{"formula": "monoclinic S3I", "sg": "C2/m", "xc": "r²SCAN+D4", "net magnetization [μB/atom]": 0.00}